1. Li₂AsPSe₄ (Cm): PET-OMat-S (machine-learned potential) average volume per atom 21.8 A^3/atom
2. Al₃As₂Sb (Imm2), germanium-on-antimony substitution (Ge_Sb), 1/5 substitution: PET-OMat-S (machine-learned potential) ΔE_sub 0.69 eV